Simulation summary

HfZrTi2Si4 (P-1), 2 + 2 superlattice | PET-OMat-S (machine-learned potential) | volume 16.3 Å³ per atom
SnS2, sheet, two layers, turned 180°, S over a deeper S | HSE06+D3(BJ) | calculated direct gap E_g,dir 2.538 eV
HfTiC2 (P-6m2) | PBE | N(E) within ~0.4 eV of E_F 0.147 states/eV per atom
VS₂ (vanadium(IV) sulfide), atomically thin sheet, two monolayers in the same orientation, sulfur above sulfur | LDA | net spin moment 0.00 Bohr magnetons per atom
C3 Hf1 Si2 (P6₃mc, no. 186) | LDA (VWN) | calculated E_gap 0.88 eV
WS₂ (tungsten(IV) sulfide), atomically thin sheet, bilayer, one layer rotated by 180°, S directly above W | PBE+D3(BJ) | E_vac − E_VBM 5.25 eV
C1 Hg1 Mn6 N1 Zn1 (P4/mmm, no. 123), 2/2 SL | PBE | ρ_calc 8.424 g/cm³ | average nearest-neighbor distance ⟨d_NN⟩ 2.111 Å | unit cell dimension a 3.988 Å | unit-cell edge length c 15.41 Å | average distance between Zn and its 12 nearest neighbours 2.723 Å | average distance between Hg and its 12 nearest neighbours 2.856 Å
Ga2SeS, sheet | LDA (remark: doubtful) | E_vac − E_CBM 3.82 eV